Crystal & Case & Functional & Remark & Result \\
\hline
Cl/Si(100)-(2×1) at one Cl per dimer atom & reaction Cl* + Si2H6 → SiH3* + SiH3Cl, 1.18 nm² cell & optB88-vdW//r²SCAN+rVV10 & r2SCAN+rVV10 missed its lab check on barriers; a higher saddle may lie on the way; a lower, reacted state exists; the saddle covers only part of the step & activation energy from the adsorbed state 2.31 eV \\
methylated amorphous SiO2 with 2.8 Si-CH3/nm² and 1.4 OH/nm² (model of SiOCH) & reaction O-H* + SiH3Me → O-SiH2Me* + H2 (SiH3Me = methylsilane), 1.45 nm² cell & ωB97M-V//r²SCAN+rVV10 & r2SCAN+rVV10 missed its lab check on barriers; one patch of a glass that a learned potential made; the slab may have a lower form & activation energy from the adsorbed state 1.74 eV; energy of the transition state with respect to the separated reactants 1.30 eV \\